First-principles data

1. In$_{2}$GaSe$_{3}$ (Cm, monoclinic): HSE06@PBE calculated smallest direct gap 0.953 eV
2. Ga$_{5}$AlSb$_{6}$ (Cm, monoclinic): r2SCAN meta-GGA (remark: doubtful: the gap is so narrow that the bands may be inverted) hole mass (harmonic mean over directions) 0.046 m_e
3. Ti$_{2}$CSi (Pmc2$_{1}$, orthorhombic), (010) facet, t$_{film}$ = 14.1 Å: RPBE (remark: doubtful: it includes the strain energy of another functional's geometry) surface energy 1.82 J/m²
4. Na2ThF6 (P-62m), (10-10) surface plane, 10.4 Å film: r2SCAN meta-GGA electron affinity 1.11 eV
5. NbTa$_{2}$O$_{6}$ (P$\bar{3}$m1, trigonal), (10$\bar{1}$0) facet, t$_{film}$ = 12.6 Å: r2SCAN meta-GGA surface energy 0.47 J/m²
6. ScNbO$_{4}$ (I4$_{1}$/a, tetragonal): DFT (PBEsol) hole mass (harmonic mean over directions) 1.711 m_e
7. hexagonal La$_{2}$O$_{3}$, (11$\bar{2}$0) facet, t$_{film}$ = 5.9 Å: DFT (PBEsol) surface energy 1.15 J/m²
8. WMo$_{2}$AlN$_{4}$ (Cm, monoclinic): PET-OMat-S (machine-learned potential) bulk modulus 85 GPa
9. HfTiSi$_{2}$O$_{8}$ (I$\bar{4}$m2, tetragonal): WC volume 10.2 Å³ per atom
10. NbAsP, slab model of the (100) surface, thickness: approx. 8 Å, indexing: ordered cell, substitution: Si for outermost As: r2SCAN meta-GGA density of states within about 0.2 eV of the Fermi level 0.388 states/eV per atom
11. HfZrS$_{3}$Te (Cm, monoclinic), atomically thin sheet, 1-layer: r2SCAN+D3(BJ) mean distance to the nearest neighbour 2.601 Å, height between the outermost atoms 3.310 Å, lattice constant a 3.728 Å, lattice constant b 6.464 Å
12. NbW$_{3}$S$_{4}$Te$_{4}$ (Pm, monoclinic): PBE+D3(BJ) mean distance from S to its 3 nearest neighbours 2.424 Å
13. TiGeSi (C2/c, monoclinic), (001) facet, t$_{film}$ = 6.5 Å: DFT (PBE) density of states within about 0.2 eV of the Fermi level 0.970 states/eV per atom
14. RhCo$_{4}$ (Immm, orthorhombic): MACE-MPA-0 (machine-learned potential) formation energy 0.04 eV per atom
15. calcite-type InBO$_{3}$ (R$\bar{3}$c, rhombohedral), neutral V$_{B}$, simulation box of 40 atoms: PBE0 (remark: doubtful) calculated widest gap near the Fermi level 2.457 eV; vs experiment: undoped InBO3 (calcite type, R-3c): band gap = 5.3 eV (powder)
16. PdSe$_{2}$ (Pbca, orthorhombic), neutral Pd$_{Se}$, simulation box of 24 atoms: r2SCAN+rVV10 mean outward shift of the defect site's first shell of neighbours 0.037 Å, largest shift of a host atom 0.168 Å
17. VMoN$_{2}$ (P$\bar{3}$m1, trigonal), (10$\bar{1}$0) facet, t$_{film}$ = 7.2 Å: DFT-LDA (remark: doubtful: it includes the strain energy of another functional's geometry) surface energy 2.72 J/m²
18. BaSrTi2O6 (Fm-3m): DFT (PBEsol) formation energy -3.24 eV per atom
19. TiH (Fm$\bar{3}$m, cubic), neutral V$_{Ti}$, simulation box of 54 atoms: rSCAN density of states within about 0.4 eV of the Fermi level 0.770 states/eV per atom
20. rock salt NaF, (001) facet, t$_{film}$ = 6.8 Å: DFT (PBE) calculated smallest direct gap 5.756 eV; vs experiment: bulk NaF (Fm-3m): band gap = 11.5 eV (approximate)
21. Mo$_{2}$Se$_{3}$Te (P3m1, trigonal), P$_{Te}$, 1 out of 4: PBE+D3(BJ) lattice constant a 3.318 Å, lattice constant c 12.77 Å, mean distance from the doped site to its 3 nearest neighbours 2.401 Å, change in volume per atom -2.267 %
22. WMoS$_{2}$Se$_{2}$ (Pm, monoclinic), atomically thin sheet, 2-layer stack: PBE+D3(BJ) mean distance to the nearest neighbour 2.444 Å, height between the outermost atoms 9.541 Å, mean spacing of the layers 6.189 Å
23. IrCu2Al3 (Cmmm), (010) surface, 6.3 Å film: optB88-vdW (remark: doubtful: it includes the strain energy of another functional's geometry) surface energy 1.38 J/m²
24. Li$_{2}$SeS (P6$_{3}$mc, hexagonal): DFT (PBEsol) electron effective mass 0.34 electron masses